With GGA-PBEsol, we obtain for GaAsSSe3 [No. 1] (fixed GaPSSe3 cell) (remark: doubtful) an ε(0) of 15.7.
With r²SCAN, we obtain for monoclinic barium metaplumbate [No. 12] (fixed SrPbO3 cell) an ε(0) of 12.5.
With GGA-PBEsol, we obtain for Ba2HgO2Cl2 [C2/m] (on the lattice of Sr2HgO2Cl2) an ε(0) of 9.1.
Calculations on hexagonal delafossite YCuO2 with r2SCAN+D3(BJ)-ATM yield an ε(0) of 10.2.
With GGA-PBEsol, we obtain for La4O4TeS [Cmmm] an ε(0) of 40.3.
Calculations on CsTiO6I [No. 149] with GGA-PBEsol yield an ε(0) of 10.2.
Calculations on the strontium hafnium oxide Sr2Hf3O8 [No. 12] (under 3 GPa pressure) with GGA-PBEsol yield an ε(0) of 14.2.
With GGA-PBEsol, we obtain for GaN (gallium nitride) [No. 160] an ε(0) of 10.5. As measured, GaN (hexagonal, P63mc) has a static permittivity of 9 (298 K).
Calculations on La4Se3SCl4 [No. 6] (-1.2% (001) biaxial strain) with r²SCAN yield an ε(0) of 18.2.
Calculations on Ca2AsF [No. 59] with r2SCAN+D4 yield an ε(0) of 13.0.
With r2SCAN+D3(BJ), we obtain for RaMgPH [P3m1] (-1% biaxial strain in the (0001) plane) an ε(0) of 13.5.
With r²SCAN, we obtain for the barium strontium chloride Ba2SrCl6 [No. 189] (+3% [1-100]/[0001] shear strain) an ε(0) of 9.7.
Calculations on Lu2Y2GaN5 [R-3m] with r²SCAN yield an ε(0) of 67.4.
With r²SCAN, we obtain for ScInTeS5 [P1] an ε(0) of 16.1.
Calculations on the lithium cadmium tin sulfide Li2CdSnS4 [No. 121] with r²SCAN yield an ε(0) of 7.8.
With GGA-PBEsol, we obtain for ilmenite-type calcium metaplumbate an ε(0) of 13.2.
Calculations on CsBaCO3F [No. 187] with r²SCAN yield an ε(0) of 8.1.
With r²SCAN, we obtain for BeSiP2 [No. 122] an ε(0) of 9.8.
Calculations on the cesium sodium gallium fluoride Cs2NaGaF6 [No. 225] with r²SCAN yield an ε(0) of 6.6.
With r²SCAN, we obtain for Li2BeGeSe4 [I-4] an ε(0) of 7.9.
With GGA-PBEsol, we obtain for the barium calcium arsenide BaCa8As6 [No. 148] an ε(0) of 16.4.
With r2SCAN+D3(BJ)-ATM, we obtain for ZnAl2SnO6 [R3] an ε(0) of 12.1.
Calculations on BaCaF4 [Cmc21] with r²SCAN yield an ε(0) of 9.3.
With r²SCAN, we obtain for Cs2RbGaF6 [Fm-3m] an ε(0) of 7.7.